Calculated properties

| Compound | Case | Method | Remark | Result |
|---|---|---|---|---|
| formation of Sn(OH)4 and ZnCl(OH)(H2O)2 from HCl and Zn(OH)(OSn(OH)3)(H2O)2 in aqueous solution | solutes in molecular (undissociated) form, 1 M in pure water, implicit solvation only | PBE0-D3(BJ)/SMD//B3LYP-D4 | checked against only a few measurements | Gibbs free energy of reaction at 25 °C -107.2 kJ mol⁻¹ |
| the aqueous reaction Si(OH)3(CH3) + HF → SiF(OH)2(CH3) + H2O | undissociated molecules at 1 mol/L in pure water, no explicit solvent | LC-ωPBE-D3(BJ)/SMD//B3LYP-D4 | checked against only a few measurements; the continuum hydrates HF too weakly | Gibbs free energy of reaction at 25 °C -38.6 kJ mol⁻¹ |
| aqueous reaction H2F2O2Si2 (SMILES F[Si]1(F)O[SiH2]O1) + H2O → SiF2(OH)(OSiH2OH) | solutes in molecular (undissociated) form, 1 M in pure water, implicit solvation only | ωB97M-V/C-PCM//B3LYP-D4 | checked against only a few measurements | Gibbs free energy of reaction at 25 °C -109.1 kJ mol⁻¹ |
| reaction NH3 + Si(OH)3(OSiF3) → SiF3(NH2) + Si(OH)4 in aqueous solution | solutes in molecular (undissociated) form, 1 M in pure water, implicit solvation only | ωB97M-V/SMD//B3LYP-D4 | checked against only a few measurements | Gibbs free energy of reaction at 25 °C 30.4 kJ mol⁻¹; ΔE_rxn (electronic) 39.9 kJ mol⁻¹ |
| formation of W(O)2(OH)(OS(O)2(OH)) and W(O)2(OH)2 from W(O)2(OH)(OW(O)2(OH)) and H2SO4 in water | solutes in molecular (undissociated) form, 1 M in pure water, implicit solvation only | PBE0-D3(BJ)/SMD//B3LYP-D4 | checked against only a few measurements | Gibbs free energy of reaction at 25 °C 27.9 kJ mol⁻¹ |
| the aqueous reaction H3PO4 + Si(OH)2(GeH3)2 → Si(OH)2(GeH3)(OP(O)(OH)2) + GeH4 | undissociated molecules at 1 mol/L in pure water, no explicit solvent | PBE0-D3(BJ)/SMD//B3LYP-D4 | checked against only a few measurements | Gibbs free energy of reaction at 25 °C -91.0 kJ mol⁻¹ |
| reaction HF + GeF3(SiH3) → GeF4 + SiH4 in aqueous solution | solutes in molecular (undissociated) form, 1 M in pure water, implicit solvation only | ωB97M-V/C-PCM//B3LYP-D4 | checked against only a few measurements | Gibbs free energy of reaction at 25 °C 12.2 kJ mol⁻¹ |
| reaction Si(NH2)(OSiH3)3 + H2O → Si(OH)(NH2)(OSiH3)2 + SiH3(OH) in aqueous solution | solutes in molecular (undissociated) form, 1 M in pure water, implicit solvation only | PBE0-D3(BJ)/SMD//B3LYP-D4 | checked against only a few measurements | Gibbs free energy of reaction at 25 °C 6.7 kJ mol⁻¹ |
| reaction H3PO4 + Sn(OH)3(OIn(OH)2(H2O)) → P(O)(OH)2(OIn(OH)2(H2O)) + Sn(OH)4 in water | solutes in molecular (undissociated) form, 1 M in pure water, implicit solvation only | ωB97M-V/SMD//B3LYP-D4 | checked against only a few measurements | Gibbs free energy of reaction at 25 °C -45.0 kJ mol⁻¹; ΔE_rxn (electronic) -41.7 kJ mol⁻¹ |
| reaction Br2 + GaCl2(AsH2)(H2O) → AsH2Br + GaBrCl2(H2O) in aqueous solution | solutes in molecular (undissociated) form, 1 M in pure water, implicit solvation only | ωB97M-V/C-PCM//B3LYP-D4 | checked against only a few measurements | Gibbs free energy of reaction at 25 °C -194.5 kJ mol⁻¹ |
| aqueous reaction HF + [Si(OH)3(OB(OH)3)]⁻ → [B(OH)4]⁻ + SiF(OH)3 | solutes in molecular (undissociated) form, 1 M in pure water, implicit solvation only | LC-ωPBE-D3(BJ)/SMD//B3LYP-D4 | ωB97M-V favors borates' fluorination far too much, to judge by measurements; the continuum hydrates HF too weakly; continuum solvation is poor at so high a charge | Gibbs free energy of reaction at 25 °C -22.4 kJ mol⁻¹ |
| reaction HF + Si(OH)2(NH2)(NHSiH3) → SiH3(NH2) + SiF(OH)2(NH2) in aqueous solution | solutes in molecular (undissociated) form, 1 M in pure water, implicit solvation only | DLPNO-CCSD(T)/CBS//B3LYP-D4 plus ωB97M-V/SMD solvation | checked against only a few measurements; the continuum hydrates HF too weakly | Gibbs free energy of reaction at 25 °C -75.2 kJ mol⁻¹ |